tetragonal LiAu<sub>2</sub>PO<sub>4</sub> in I-4
functional: r2SCAN
volume: 12.4 Å³ per atom

rhombohedral SnInNi<sub>3</sub>S<sub>2</sub> in R-3m, Zn replacing In (Zn<sub>In</sub>), 1 in 4
functional: r2SCAN+SOC
density of states within about 0.4 eV of the Fermi level: 0.432 states/eV per atom

tetragonal CoCuAs in P4/nmm, Bi replacing As (Bi<sub>As</sub>), 1 in 8
functional: HSE06
density of states within about 0.4 eV of the Fermi level: 0.231 states/eV per atom
spin polarisation near the Fermi level: 25.40 %
net spin moment of the cell: 13.16 μB
largest spin moment on one atom: 1.851 μB

orthorhombic Al<sub>2</sub>IrLa(001) surface in Cmcm, 14.6 Å film
functional: r2SCAN
surface energy: 1.39 J/m²

Cu5Zn2Al in I4/mmm, (100) surface, 5.6 Å film
functional: r2SCAN
surface energy: 1.58 J/m²

orthorhombic Al<sub>2</sub>Zr<sub>5</sub>Sb in Fmmm, neutral Al vacancy (V<sub>Al</sub>), 32-atom cell
functional: LDA
remark: doubtful: the average over energy may be far from the value at the Fermi level itself, and can even change the other way
density of states within about 0.4 eV of the Fermi level: 1.104 states/eV per atom

tetragonal In<sub>3</sub>MoZr<sub>4</sub> in P4/mmm, neutral In vacancy (V<sub>In</sub>) (12-fold site), 32-atom cell
functional: r2SCAN
density of states within about 0.4 eV of the Fermi level: 0.602 states/eV per atom

WFe<sub>5</sub>Si<sub>4</sub>, (110) surface slab, about 8 Å thick (on the ordered crystal's own axes), with Cr for the outermost Fe
functional: BEEF-vdW
remark: doubtful
work function: 4.84 eV

Be2Zn3SSe4 in Cm, (010) surface, 7.6 Å film
functional: HISS
theoretical band gap: 4.04 eV

In3NPSb in Cm
functional: HSE06
theoretical band gap: 0.00 eV

tetragonal GaRh<sub>6</sub>Hf in P4/mmm, neutral Rh vacancy (V<sub>Rh</sub>) (site 1 of 2), 32-atom cell
functional: r2SCAN
density of states within about 0.4 eV of the Fermi level: 0.857 states/eV per atom

orthorhombic AlSc<sub>4</sub>As<sub>3</sub>Se<sub>3</sub> in Pmm2
functional: r2SCAN
remark: doubtful
hole mass (harmonic mean over directions): 1.543 m_e

tetragonal Pd<sub>4</sub>La<sub>2</sub>Ge<sub>3</sub>Si in P-4m2, neutral La vacancy (V<sub>La</sub>), 30-atom cell, from the pure elements
functional: PBEsol
formation energy: 4.57 eV

orthorhombic Fe<sub>2</sub>WMn<sub>3</sub>B<sub>4</sub> in Amm2
functional: r2SCAN
density of states within about 0.4 eV of the Fermi level: 0.419 states/eV per atom
spin polarisation near the Fermi level: 18.48 %
largest spin moment on one atom: 2.668 μB

orthorhombic GaAl<sub>3</sub>Au<sub>2</sub>Ti<sub>2</sub> in Fmmm
functional: PET-MAD-S 1.6 (machine-learned potential)
shear modulus (Hill average): 55.67 GPa
Young's modulus (Hill average): 143.9 GPa
highest zone-centre vibration of the computed cell: 347.3 cm⁻¹
energy of mixing from TiAuAl2 and TiAuGa2 in the P4/mmm structure: 0.435 meV/atom
Poisson's ratio (Hill average): 0.292
longitudinal speed of sound in a polycrystal: 4.721 km/s

tetragonal LiCsI<sub>2</sub> in P4/nmm
functional: DSH
theoretical widest gap near the Fermi level: 5.973 eV
theoretical gap between filled and empty levels: 5.973 eV